Relaxed structures from a DFT study of Cu(hfac)(cod) adsorbed on Al-terminated θ-CuAl2(001) precovered with 1.6 CH3CH(CH2)CH3 per nm²

They can include metastable forms and reference structures, such as a clean host or a free molecule. Learned potentials proposed many of the starting structures, and made any amorphous part.

A slab (Al80C25Cu31F6H40O2), relaxed in rev-vdW-DF2 with the first 60 atoms held:
184
Lattice="13.5152 0 0 0 13.5152 0 0 0 27.5" pbc="T T F"
Al 2.275 0.068 6
Al 5.474 0.428 6
Al 13.447 2.275 6
Al 3.131 2.635 6
Al 7.681 2.771 6
Al 10.88 3.131 6
Al 5.338 4.978 6
Al 8.537 5.338 6
Al 13.087 5.474 6
Al 2.771 5.834 6
Al 10.744 7.681 6
Al 0.428 8.041 6
Al 4.978 8.177 6
Al 8.177 8.537 6
Al 2.635 10.384 6
Al 5.834 10.744 6
Al 10.384 10.88 6
Al 0.068 11.24 6
Al 8.041 13.087 6
Al 11.24 13.447 6
Cu 0 0 7.218
Cu 9.461 1.352 7.218
Cu 5.406 2.703 7.218
Cu 1.352 4.055 7.218
Cu 10.812 5.406 7.218
Cu 6.758 6.758 7.218
Cu 2.703 8.109 7.218
Cu 12.164 9.461 7.218
Cu 8.109 10.812 7.218
Cu 4.055 12.164 7.218
Al 3.987 0.924 8.435
Al 7.186 1.284 8.435
Al 11.736 1.419 8.435
Al 1.419 1.779 8.435
Al 9.393 3.627 8.435
Al 12.591 3.987 8.435
Al 3.627 4.122 8.435
Al 6.826 4.482 8.435
Al 1.284 6.33 8.435
Al 4.482 6.69 8.435
Al 9.033 6.826 8.435
Al 12.232 7.186 8.435
Al 6.69 9.033 8.435
Al 9.889 9.393 8.435
Al 0.924 9.529 8.435
Al 4.122 9.889 8.435
Al 12.096 11.736 8.435
Al 1.779 12.096 8.435
Al 6.33 12.232 8.435
Al 9.529 12.591 8.435
Cu 0 0 9.653
Cu 9.461 1.352 9.653
Cu 5.406 2.703 9.653
Cu 1.352 4.055 9.653
Cu 10.812 5.406 9.653
Cu 6.758 6.758 9.653
Cu 2.703 8.109 9.653
Cu 12.164 9.461 9.653
Cu 8.109 10.812 9.653
Cu 4.055 12.164 9.653
Al 5.5 0.403 10.764
Al 13.422 2.274 10.793
Al 3.113 2.611 10.813
Al 7.674 2.768 10.803
Al 10.887 3.102 10.805
Al 5.295 5.003 10.778
Al 8.52 5.319 10.821
Al 13.067 5.494 10.827
Al 2.773 5.854 10.832
Al 10.727 7.675 10.792
Al 2.624 10.401 10.78
Al 10.407 10.938 10.816
Al 0.097 11.25 10.785
Al 8.021 13.062 10.806
Al 2.259 0.019 10.909
Al 0.421 8.053 10.852
Al 4.997 8.193 10.888
Al 8.171 8.518 10.853
Al 5.851 10.762 10.899
Al 11.274 13.511 10.92
Cu 9.462 1.322 12.148
Cu 5.392 2.705 12.098
Cu 1.343 4.1 12.127
Cu 10.755 5.369 12.122
Cu 6.777 6.737 12.072
Cu 12.187 9.469 12.118
Cu 4.073 12.189 12.138
Cu 0.018 0.018 12.178
Cu 2.696 8.085 12.164
Cu 8.08 10.77 12.191
Al 7.088 1.05 12.968
Al 9.23 3.596 13.015
Al 12.515 3.796 12.979
Al 3.67 4.327 13.037
Al 9.861 9.206 12.994
Al 1.018 9.801 13.02
Al 4.146 9.901 13
Al 3.984 0.959 13.053
Al 1.484 1.823 13.055
Al 6.725 4.488 13.104
Al 1.067 6.405 13.077
Al 12.114 11.731 13.101
Al 9.582 12.528 13.067
Al 12.008 7.207 13.222
Al 6.706 8.956 13.253
Al 8.927 6.551 13.419
Al 4.6 6.817 13.395
Al 11.673 1.229 13.537
Al 6.253 12.015 13.591
Al 1.864 12.349 13.571
O 6.571 8.393 14.944
O 8.54 6.155 15.148
Cu 10.439 8.059 15.089
C 5.616 7.392 15.219
H 0.335 2.65 15.408
H 3.493 12.564 15.426
H 8.261 0.15 15.526
C 2.394 12.634 15.503
C 11.487 1.161 15.552
C 6.207 11.676 15.594
H 10.419 0.941 15.725
H 5.808 1.007 15.669
C 7.432 5.609 15.666
C 6.161 6.114 15.718
H 6.829 10.775 15.74
H 2.182 0.159 15.815
H 11.448 3.31 15.812
H 12.84 7.11 15.831
F 3.99 9.065 15.819
H 10.115 10.587 15.783
H 5.18 11.34 15.815
H 12.047 0.295 15.946
F 8.723 3.605 15.988
H 8.213 9.111 16.065
H 5.434 5.478 16.228
C 4.629 7.933 16.245
H 13.046 9.453 16.179
H 1.871 10.637 16.165
H 13.281 11.954 16.186
C 11.874 2.427 16.337
C 13.39 2.619 16.413
C 7.715 4.366 16.499
H 10.998 5.793 16.535
F 3.65 7.029 16.545
C 12.124 7.575 16.52
H 8.761 12.266 16.516
C 8.094 13.142 16.486
C 5.735 0.465 16.631
F 6.637 3.562 16.647
C 10.161 9.81 16.558
C 1.896 11.664 16.583
C 6.627 12.739 16.628
C 9.09 8.984 16.711
H 4.679 0.211 16.793
H 0.141 3.559 16.923
H 0.345 1.789 16.965
C 11.095 6.795 16.97
C 12.515 8.947 17.005
C 0.486 12.041 17.018
H 8.402 0.317 17.288
H 6.043 1.167 17.421
F 5.219 8.274 17.43
H 0.462 13.086 17.368
H 8.119 7.273 17.486
C 11.348 9.846 17.48
H 11.709 10.88 17.538
H 3.843 11.332 17.536
H 6.519 12.264 17.626
H 10.189 2.307 17.727
C 11.284 2.406 17.753
F 8.124 4.701 17.766
C 8.927 7.951 17.789
H 13.262 8.848 17.816
H 0.145 11.408 17.85
C 2.823 11.64 17.806
C 10.195 7.12 18.134
H 11.689 1.553 18.322
H 11.531 3.328 18.306
H 2.879 12.64 18.268
H 11.039 9.569 18.497
H 9.86 6.174 18.582
H 2.452 10.936 18.569
H 8.568 8.446 18.711
H 10.785 7.637 18.903

A slab (Al80C25Cu31F6H40O2), relaxed in rev-vdW-DF2 with the first 60 atoms held:
184
Lattice="13.5152 0 0 0 13.5152 0 0 0 27.5" pbc="T T F"
Al 2.275 0.068 6
Al 5.474 0.428 6
Al 13.447 2.275 6
Al 3.131 2.635 6
Al 7.681 2.771 6
Al 10.88 3.131 6
Al 5.338 4.978 6
Al 8.537 5.338 6
Al 13.087 5.474 6
Al 2.771 5.834 6
Al 10.744 7.681 6
Al 0.428 8.041 6
Al 4.978 8.177 6
Al 8.177 8.537 6
Al 2.635 10.384 6
Al 5.834 10.744 6
Al 10.384 10.88 6
Al 0.068 11.24 6
Al 8.041 13.087 6
Al 11.24 13.447 6
Cu 0 0 7.218
Cu 9.461 1.352 7.218
Cu 5.406 2.703 7.218
Cu 1.352 4.055 7.218
Cu 10.812 5.406 7.218
Cu 6.758 6.758 7.218
Cu 2.703 8.109 7.218
Cu 12.164 9.461 7.218
Cu 8.109 10.812 7.218
Cu 4.055 12.164 7.218
Al 3.987 0.924 8.435
Al 7.186 1.284 8.435
Al 11.736 1.419 8.435
Al 1.419 1.779 8.435
Al 9.393 3.627 8.435
Al 12.591 3.987 8.435
Al 3.627 4.122 8.435
Al 6.826 4.482 8.435
Al 1.284 6.33 8.435
Al 4.482 6.69 8.435
Al 9.033 6.826 8.435
Al 12.232 7.186 8.435
Al 6.69 9.033 8.435
Al 9.889 9.393 8.435
Al 0.924 9.529 8.435
Al 4.122 9.889 8.435
Al 12.096 11.736 8.435
Al 1.779 12.096 8.435
Al 6.33 12.232 8.435
Al 9.529 12.591 8.435
Cu 0 0 9.653
Cu 9.461 1.352 9.653
Cu 5.406 2.703 9.653
Cu 1.352 4.055 9.653
Cu 10.812 5.406 9.653
Cu 6.758 6.758 9.653
Cu 2.703 8.109 9.653
Cu 12.164 9.461 9.653
Cu 8.109 10.812 9.653
Cu 4.055 12.164 9.653
Al 5.499 0.404 10.768
Al 13.43 2.272 10.79
Al 3.108 2.614 10.82
Al 7.675 2.77 10.805
Al 10.894 3.103 10.798
Al 5.29 5.006 10.771
Al 8.525 5.321 10.819
Al 13.066 5.491 10.833
Al 2.766 5.857 10.836
Al 10.737 7.672 10.794
Al 8.18 8.511 10.84
Al 2.623 10.401 10.776
Al 10.408 10.942 10.812
Al 0.094 11.252 10.787
Al 8.015 13.064 10.796
Al 2.251 0.019 10.914
Al 0.422 8.054 10.852
Al 4.992 8.184 10.9
Al 5.846 10.75 10.882
Al 11.275 13.514 10.926
Cu 9.458 1.327 12.135
Cu 5.388 2.704 12.098
Cu 1.343 4.106 12.137
Cu 10.76 5.369 12.127
Cu 6.781 6.741 12.078
Cu 12.191 9.47 12.121
Cu 4.072 12.191 12.13
Cu 0.016 0.013 12.199
Cu 2.698 8.082 12.174
Cu 8.086 10.765 12.165
Al 3.968 0.966 13.042
Al 7.097 1.054 12.97
Al 9.252 3.595 13.021
Al 12.512 3.763 12.982
Al 3.682 4.353 13.038
Al 9.861 9.204 12.985
Al 1.026 9.821 13.018
Al 4.143 9.904 13
Al 1.464 1.83 13.078
Al 6.742 4.478 13.076
Al 1.038 6.418 13.079
Al 12.084 11.733 13.094
Al 9.553 12.537 13.062
Al 11.973 7.217 13.247
Al 6.717 8.973 13.229
Al 8.914 6.528 13.438
Al 4.628 6.833 13.438
Al 6.24 11.987 13.537
Al 11.637 1.219 13.554
Al 1.903 12.36 13.599
O 6.596 8.456 14.931
Cu 10.382 8.092 15.116
O 8.57 6.198 15.187
C 5.641 7.463 15.244
H 3.599 12.368 15.421
H 5.453 0.916 15.507
C 11.308 1.074 15.547
C 6.445 11.815 15.544
C 2.521 12.593 15.517
H 10.254 0.745 15.636
H 13.49 2.819 15.564
H 9.848 10.66 15.629
H 7.156 10.98 15.666
H 7.791 13.51 15.694
H 2.464 0.142 15.815
C 7.472 5.726 15.802
C 6.203 6.225 15.825
H 12.881 7.394 15.783
F 4.045 9.188 15.784
H 11.004 3.194 15.867
H 12.944 9.759 15.929
H 11.919 0.259 15.97
F 8.307 3.468 15.978
H 5.505 11.466 16.007
H 8.129 9.058 16.138
C 4.66 8.055 16.249
H 1.786 10.693 16.25
H 13.365 12.254 16.183
C 6.969 13.054 16.291
C 11.508 2.35 16.384
H 5.489 5.632 16.4
C 10.03 9.947 16.445
C 5.884 0.6 16.475
C 12.987 2.712 16.541
C 12.167 7.865 16.47
F 3.664 7.181 16.572
C 1.918 11.726 16.629
C 7.792 4.525 16.678
H 11.18 6.013 16.709
C 9.049 9.048 16.735
C 12.476 9.297 16.817
H 6.279 1.5 16.969
C 11.23 7.054 17.049
C 0.554 12.276 17.031
H 5.057 0.203 17.085
H 0.005 1.928 17.102
H 13.114 3.662 17.085
H 11.566 11.224 17.169
C 11.274 10.168 17.262
F 6.728 4.049 17.364
F 5.251 8.424 17.425
H 0.651 13.326 17.351
H 8.389 11.958 17.545
F 8.75 4.847 17.6
H 13.256 9.317 17.601
H 3.821 11.235 17.596
H 9.787 1.971 17.679
H 8.282 7.325 17.69
C 7.562 12.675 17.656
C 10.859 2.199 17.766
C 9.032 8.099 17.898
H 0.114 11.715 17.869
C 2.838 11.655 17.854
H 7.943 0.047 18.186
C 10.386 7.425 18.241
H 11.338 1.374 18.321
H 11.052 10.001 18.325
H 6.792 12.203 18.289
H 2.997 12.662 18.275
H 10.964 3.118 18.366
H 2.4 11.024 18.645
H 10.171 6.509 18.809
H 8.663 8.637 18.792
H 10.974 8.074 18.904

A slab (Al80C25Cu31F6H40O2), relaxed in rev-vdW-DF2 with the first 60 atoms held:
184
Lattice="13.5152 0 0 0 13.5152 0 0 0 27.5" pbc="T T F"
Al 2.275 0.068 6
Al 5.474 0.428 6
Al 13.447 2.275 6
Al 3.131 2.635 6
Al 7.681 2.771 6
Al 10.88 3.131 6
Al 5.338 4.978 6
Al 8.537 5.338 6
Al 13.087 5.474 6
Al 2.771 5.834 6
Al 10.744 7.681 6
Al 0.428 8.041 6
Al 4.978 8.177 6
Al 8.177 8.537 6
Al 2.635 10.384 6
Al 5.834 10.744 6
Al 10.384 10.88 6
Al 0.068 11.24 6
Al 8.041 13.087 6
Al 11.24 13.447 6
Cu 0 0 7.218
Cu 9.461 1.352 7.218
Cu 5.406 2.703 7.218
Cu 1.352 4.055 7.218
Cu 10.812 5.406 7.218
Cu 6.758 6.758 7.218
Cu 2.703 8.109 7.218
Cu 12.164 9.461 7.218
Cu 8.109 10.812 7.218
Cu 4.055 12.164 7.218
Al 3.987 0.924 8.435
Al 7.186 1.284 8.435
Al 11.736 1.419 8.435
Al 1.419 1.779 8.435
Al 9.393 3.627 8.435
Al 12.591 3.987 8.435
Al 3.627 4.122 8.435
Al 6.826 4.482 8.435
Al 1.284 6.33 8.435
Al 4.482 6.69 8.435
Al 9.033 6.826 8.435
Al 12.232 7.186 8.435
Al 6.69 9.033 8.435
Al 9.889 9.393 8.435
Al 0.924 9.529 8.435
Al 4.122 9.889 8.435
Al 12.096 11.736 8.435
Al 1.779 12.096 8.435
Al 6.33 12.232 8.435
Al 9.529 12.591 8.435
Cu 0 0 9.653
Cu 9.461 1.352 9.653
Cu 5.406 2.703 9.653
Cu 1.352 4.055 9.653
Cu 10.812 5.406 9.653
Cu 6.758 6.758 9.653
Cu 2.703 8.109 9.653
Cu 12.164 9.461 9.653
Cu 8.109 10.812 9.653
Cu 4.055 12.164 9.653
Al 2.28 0.086 10.807
Al 5.497 0.405 10.806
Al 13.394 2.309 10.759
Al 3.137 2.632 10.828
Al 7.696 2.751 10.85
Al 5.322 4.969 10.834
Al 8.543 5.288 10.772
Al 10.737 7.66 10.795
Al 4.967 8.195 10.822
Al 8.199 8.515 10.799
Al 2.597 10.371 10.773
Al 10.373 10.896 10.824
Al 0.075 11.213 10.805
Al 8.027 13.082 10.783
Al 11.229 13.45 10.83
Al 10.847 3.145 10.888
Al 13.114 5.472 10.898
Al 2.784 5.829 10.861
Al 0.433 8.053 10.884
Al 5.84 10.779 10.893
Cu 9.478 1.373 12.135
Cu 1.387 4.048 12.087
Cu 6.763 6.732 12.097
Cu 12.168 9.483 12.135
Cu 8.084 10.8 12.147
Cu 4.071 12.16 12.138
Cu 13.51 13.489 12.11
Cu 5.407 2.694 12.156
Cu 10.848 5.317 12.193
Cu 2.65 8.094 12.166
Al 3.875 0.924 13.039
Al 7.13 1.01 13.004
Al 11.859 1.621 13.01
Al 7.034 4.416 12.985
Al 12.274 7.18 12.994
Al 6.6 9.001 13.035
Al 9.853 9.256 13.046
Al 1.72 11.873 12.958
Al 1.363 1.782 13.082
Al 4.476 6.564 13.08
Al 9.035 6.74 13.104
Al 4.095 9.859 13.058
Al 11.986 11.767 13.068
Al 9.492 12.605 13.112
Al 1.342 6.288 13.245
Al 3.567 3.925 13.38
Al 9.56 3.525 13.524
Al 12.795 4.125 13.497
Al 0.812 9.351 13.571
Al 6.253 11.976 13.555
O 1.194 5.784 14.942
O 3.265 3.72 15.174
H 9.214 1.087 15.343
C 0.289 4.769 15.326
Cu 4.294 5.629 15.333
H 8.516 10.593 15.359
H 13.428 11.931 15.4
C 9.881 3.146 15.481
H 6.926 5.093 15.534
C 5.996 11.781 15.549
H 7.182 2.558 15.596
H 10.972 3.046 15.588
H 6.991 7.453 15.563
C 0.593 9.123 15.578
H 2.448 11.308 15.617
H 3.772 8.202 15.701
H 13.096 8.698 15.706
C 2.227 3.147 15.826
H 5.504 10.82 15.784
H 5.243 12.561 15.78
C 0.935 3.562 15.895
F 12.033 6.318 15.88
H 1.281 8.31 15.86
F 3.634 1.218 16.086
C 9.211 1.907 16.095
H 9.606 4.047 16.063
H 7.768 12.874 16.108
C 6.348 5.586 16.329
H 12.215 10.995 16.322
C 12.893 5.382 16.392
C 8.198 10.8 16.394
C 13.24 11.4 16.354
C 7.761 2.204 16.469
H 0.274 2.921 16.483
C 6.664 7.042 16.537
C 4.147 7.553 16.503
C 7.221 11.977 16.457
H 2.267 6.609 16.596
C 0.759 10.293 16.569
C 2.176 10.869 16.595
C 2.671 1.976 16.684
H 5.712 8.957 16.842
H 7.734 9.88 16.788
H 2.921 10.092 16.828
H 7.244 1.323 16.878
H 5.491 3.737 16.857
F 1.661 1.144 17.028
H 11.023 1.129 17.037
F 12.127 4.466 17.036
C 3.27 6.645 17.029
H 9.103 10.998 16.992
C 5.568 4.796 17.119
C 5.496 7.904 17.078
H 7.73 3 17.23
H 7.537 7.144 17.209
H 13.285 12.159 17.151
C 9.99 1.396 17.314
H 2.272 11.669 17.346
F 0.084 6.032 17.367
H 0.567 9.874 17.578
H 9.514 0.503 17.751
F 3.238 2.413 17.856
C 6.791 12.223 17.909
H 6.117 13.089 17.987
H 10.041 2.173 18.095
H 2.781 4.919 18.149
C 3.48 5.764 18.23
H 5.453 7.84 18.174
H 6.248 11.345 18.299
C 4.917 5.218 18.41
H 7.658 12.401 18.566
H 5.549 5.961 18.916
H 4.868 4.344 19.077
H 3.18 6.312 19.143

A slab (Al80C25Cu31F6H40O2), relaxed in rev-vdW-DF2 with the first 60 atoms held:
184
Lattice="13.5152 0 0 0 13.5152 0 0 0 27.5" pbc="T T F"
Al 2.275 0.068 6
Al 5.474 0.428 6
Al 13.447 2.275 6
Al 3.131 2.635 6
Al 7.681 2.771 6
Al 10.88 3.131 6
Al 5.338 4.978 6
Al 8.537 5.338 6
Al 13.087 5.474 6
Al 2.771 5.834 6
Al 10.744 7.681 6
Al 0.428 8.041 6
Al 4.978 8.177 6
Al 8.177 8.537 6
Al 2.635 10.384 6
Al 5.834 10.744 6
Al 10.384 10.88 6
Al 0.068 11.24 6
Al 8.041 13.087 6
Al 11.24 13.447 6
Cu 0 0 7.218
Cu 9.461 1.352 7.218
Cu 5.406 2.703 7.218
Cu 1.352 4.055 7.218
Cu 10.812 5.406 7.218
Cu 6.758 6.758 7.218
Cu 2.703 8.109 7.218
Cu 12.164 9.461 7.218
Cu 8.109 10.812 7.218
Cu 4.055 12.164 7.218
Al 3.987 0.924 8.435
Al 7.186 1.284 8.435
Al 11.736 1.419 8.435
Al 1.419 1.779 8.435
Al 9.393 3.627 8.435
Al 12.591 3.987 8.435
Al 3.627 4.122 8.435
Al 6.826 4.482 8.435
Al 1.284 6.33 8.435
Al 4.482 6.69 8.435
Al 9.033 6.826 8.435
Al 12.232 7.186 8.435
Al 6.69 9.033 8.435
Al 9.889 9.393 8.435
Al 0.924 9.529 8.435
Al 4.122 9.889 8.435
Al 12.096 11.736 8.435
Al 1.779 12.096 8.435
Al 6.33 12.232 8.435
Al 9.529 12.591 8.435
Cu 0 0 9.653
Cu 9.461 1.352 9.653
Cu 5.406 2.703 9.653
Cu 1.352 4.055 9.653
Cu 10.812 5.406 9.653
Cu 6.758 6.758 9.653
Cu 2.703 8.109 9.653
Cu 12.164 9.461 9.653
Cu 8.109 10.812 9.653
Cu 4.055 12.164 9.653
Al 2.284 0.082 10.807
Al 13.441 2.294 10.786
Al 3.149 2.633 10.832
Al 10.927 3.122 10.768
Al 5.286 4.974 10.797
Al 8.535 5.272 10.771
Al 10.736 7.685 10.783
Al 4.95 8.187 10.829
Al 8.207 8.528 10.793
Al 2.594 10.375 10.761
Al 5.829 10.77 10.833
Al 10.379 10.91 10.799
Al 0.081 11.22 10.79
Al 11.233 13.46 10.845
Al 5.51 0.41 10.877
Al 7.666 2.696 10.855
Al 13.134 5.481 10.89
Al 2.763 5.831 10.861
Al 0.446 8.062 10.881
Al 8.001 13.103 10.866
Cu 9.468 1.344 12.142
Cu 1.383 4.038 12.083
Cu 10.879 5.396 12.127
Cu 6.76 6.744 12.101
Cu 12.195 9.487 12.112
Cu 8.065 10.822 12.142
Cu 4.076 12.162 12.141
Cu 13.508 13.498 12.114
Cu 5.429 2.664 12.198
Cu 2.642 8.074 12.176
Al 3.839 0.922 13.041
Al 11.824 1.632 13.018
Al 6.938 4.504 12.983
Al 12.296 7.206 12.975
Al 6.567 8.985 13.001
Al 1.711 11.869 12.96
Al 1.354 1.776 13.105
Al 9.499 3.672 13.072
Al 4.454 6.501 13.073
Al 9.073 6.867 13.058
Al 9.899 9.362 13.06
Al 4.026 9.85 13.066
Al 12.06 11.733 13.082
Al 9.585 12.549 13.068
Al 1.34 6.258 13.265
Al 3.524 3.869 13.389
Al 12.737 4.096 13.419
Al 6.129 11.652 13.533
Al 7.462 1.859 13.558
Al 0.821 9.356 13.587
O 1.067 5.775 14.96
O 3.167 3.699 15.187
C 0.172 4.721 15.249
H 10.05 0.801 15.287
Cu 4.135 5.597 15.336
H 8.172 10.087 15.312
H 13.456 11.945 15.434
H 6.774 5.031 15.534
H 6.857 7.386 15.472
C 6.127 11.978 15.52
C 7.507 1.891 15.575
H 3.545 8.115 15.635
C 0.537 9.114 15.587
H 9.242 3.195 15.661
H 13.015 8.742 15.683
H 2.457 11.241 15.66
H 5.66 12.968 15.679
H 6.696 2.601 15.82
C 2.112 3.117 15.806
C 0.812 3.516 15.829
F 11.967 6.32 15.791
H 1.171 8.263 15.885
H 5.39 11.252 15.919
H 8.172 12.568 15.857
H 7.186 0.928 15.996
F 3.525 1.201 16.128
C 8.821 2.345 16.247
C 9.883 1.245 16.283
C 12.661 5.237 16.25
C 6.208 5.557 16.317
C 8.058 10.492 16.331
H 12.212 11.034 16.339
C 7.434 11.888 16.325
H 0.141 2.863 16.392
C 3.974 7.497 16.432
C 13.248 11.409 16.38
C 6.516 7.023 16.458
H 10.848 1.64 16.64
F 11.732 4.287 16.566
H 5.527 8.938 16.594
C 0.732 10.269 16.591
C 2.165 10.806 16.633
C 2.545 1.962 16.691
H 2.109 6.543 16.654
H 9.058 10.509 16.797
C 5.336 7.911 16.938
H 7.438 9.788 16.908
H 2.885 10.008 16.872
H 9.581 0.434 16.965
F 1.533 1.129 17.027
H 5.371 3.73 16.962
C 3.13 6.605 17.042
H 7.378 7.161 17.139
C 5.459 4.801 17.166
H 13.31 12.158 17.186
F 13.219 5.639 17.434
H 2.274 11.6 17.389
H 0.52 9.848 17.596
C 8.586 2.868 17.671
H 7.904 3.729 17.678
C 7.213 12.345 17.774
H 6.799 13.363 17.824
F 3.083 2.426 17.867
H 5.317 7.953 18.037
H 9.535 3.179 18.135
H 8.142 2.078 18.3
H 2.714 4.92 18.252
C 3.39 5.788 18.276
H 6.497 11.672 18.274
C 4.844 5.293 18.448
H 8.152 12.328 18.352
H 5.471 6.087 18.879
H 4.842 4.467 19.176
H 3.092 6.371 19.169

A slab (Al80C25Cu31F6H40O2), relaxed in rev-vdW-DF2 with the first 60 atoms held:
184
Lattice="13.5152 0 0 0 13.5152 0 0 0 27.5" pbc="T T F"
Al 2.275 0.068 6
Al 5.474 0.428 6
Al 13.447 2.275 6
Al 3.131 2.635 6
Al 7.681 2.771 6
Al 10.88 3.131 6
Al 5.338 4.978 6
Al 8.537 5.338 6
Al 13.087 5.474 6
Al 2.771 5.834 6
Al 10.744 7.681 6
Al 0.428 8.041 6
Al 4.978 8.177 6
Al 8.177 8.537 6
Al 2.635 10.384 6
Al 5.834 10.744 6
Al 10.384 10.88 6
Al 0.068 11.24 6
Al 8.041 13.087 6
Al 11.24 13.447 6
Cu 0 0 7.218
Cu 9.461 1.352 7.218
Cu 5.406 2.703 7.218
Cu 1.352 4.055 7.218
Cu 10.812 5.406 7.218
Cu 6.758 6.758 7.218
Cu 2.703 8.109 7.218
Cu 12.164 9.461 7.218
Cu 8.109 10.812 7.218
Cu 4.055 12.164 7.218
Al 3.987 0.924 8.435
Al 7.186 1.284 8.435
Al 11.736 1.419 8.435
Al 1.419 1.779 8.435
Al 9.393 3.627 8.435
Al 12.591 3.987 8.435
Al 3.627 4.122 8.435
Al 6.826 4.482 8.435
Al 1.284 6.33 8.435
Al 4.482 6.69 8.435
Al 9.033 6.826 8.435
Al 12.232 7.186 8.435
Al 6.69 9.033 8.435
Al 9.889 9.393 8.435
Al 0.924 9.529 8.435
Al 4.122 9.889 8.435
Al 12.096 11.736 8.435
Al 1.779 12.096 8.435
Al 6.33 12.232 8.435
Al 9.529 12.591 8.435
Cu 0 0 9.653
Cu 9.461 1.352 9.653
Cu 5.406 2.703 9.653
Cu 1.352 4.055 9.653
Cu 10.812 5.406 9.653
Cu 6.758 6.758 9.653
Cu 2.703 8.109 9.653
Cu 12.164 9.461 9.653
Cu 8.109 10.812 9.653
Cu 4.055 12.164 9.653
Al 2.833 5.807 10.744
Al 8.233 8.52 10.729
Al 2.285 0.044 10.84
Al 13.4 2.304 10.82
Al 3.141 2.603 10.791
Al 7.663 2.725 10.837
Al 8.507 5.269 10.753
Al 13.082 5.503 10.843
Al 4.99 8.247 10.756
Al 2.593 10.4 10.794
Al 5.85 10.811 10.849
Al 10.398 10.905 10.806
Al 0.063 11.218 10.825
Al 11.227 13.455 10.818
Al 5.513 0.426 10.878
Al 10.861 3.16 10.868
Al 5.375 4.932 10.871
Al 10.784 7.671 10.865
Al 0.406 8.048 10.911
Al 8.003 13.119 10.868
Cu 9.425 1.365 12.15
Cu 1.327 4.053 12.107
Cu 6.711 6.695 12.088
Cu 2.65 8.105 12.093
Cu 8.07 10.865 12.132
Cu 13.506 13.506 12.116
Cu 5.445 2.72 12.165
Cu 10.81 5.455 12.155
Cu 12.165 9.403 12.159
Cu 4.103 12.167 12.174
Al 1.467 1.749 13.04
Al 9.203 3.786 13.023
Al 4.403 6.642 12.994
Al 8.944 6.87 13.008
Al 6.68 8.943 12.996
Al 9.806 9.36 13.019
Al 4.114 9.799 13.027
Al 3.939 0.956 13.082
Al 11.751 1.493 13.068
Al 3.592 4.142 13.058
Al 1.271 6.303 13.065
Al 12.108 11.695 13.134
Al 1.734 11.968 13.067
Al 9.636 12.571 13.061
Al 12.56 4.025 13.222
Al 0.905 9.492 13.331
Al 7.37 1.847 13.49
Al 11.941 7.215 13.514
Al 6.587 4.656 13.576
Al 6.133 11.579 13.583
O 0.191 7.016 14.494
O 11.142 7.695 15.08
C 0.577 8.349 15.073
C 6.957 1.506 15.419
Cu 13.279 4.943 15.377
H 5.548 6.963 15.428
H 6.523 0.499 15.518
H 9.693 0.701 15.488
H 1.822 3.338 15.486
H 8.087 6.875 15.474
F 2.738 7.361 15.482
H 3.841 12.55 15.5
H 6.114 2.197 15.603
C 6.175 4.883 15.553
H 7.117 10.561 15.632
C 6.392 11.396 15.575
H 0.089 1.736 15.725
H 5.226 4.34 15.726
H 10.915 3.765 15.879
C 11.712 8.614 15.871
C 13.015 8.959 15.887
H 4.632 10.211 15.936
C 1.776 8.183 15.987
H 6.915 12.26 16.012
H 6.951 4.322 16.107
C 6.079 6.295 16.146
F 9.689 9.851 16.091
F 2.352 9.39 16.232
H 8.514 2.701 16.325
C 1.113 3.501 16.31
C 9.132 0.65 16.436
C 7.466 6.889 16.389
C 5.156 11.06 16.419
C 8.035 1.715 16.496
C 4.176 12.233 16.502
H 8.712 13.15 16.524
C 0.224 2.334 16.644
C 11.7 3.931 16.627
H 13.332 9.75 16.568
H 2.054 5.333 16.747
H 11.187 5.972 16.682
H 7.417 7.934 16.733
C 10.721 9.283 16.792
H 11.678 1.839 17.026
H 4.651 13.104 16.986
C 1.267 4.64 17.054
C 11.854 5.208 17.095
H 3.281 11.966 17.086
C 12.34 2.695 17.215
H 8.006 6.304 17.154
F 1.48 7.665 17.224
H 9.85 0.772 17.262
H 4.26 5.897 17.289
H 0.742 1.67 17.362
C 5.269 6.306 17.448
F 10.15 8.383 17.64
F 11.267 10.261 17.55
H 6.251 9.75 17.789
C 5.56 10.606 17.828
C 7.402 1.745 17.894
H 5.165 7.326 17.854
H 6.627 2.524 17.962
H 6.926 0.776 18.121
H 12.914 6.73 18.12
H 5.766 5.684 18.211
C 12.732 5.652 18.236
H 12.4 2.807 18.307
C 0.579 4.921 18.368
H 4.68 10.311 18.421
H 6.073 11.423 18.363
H 8.156 1.941 18.673
H 0.451 3.979 18.92
H 1.24 5.551 18.982
H 12.175 5.544 19.187
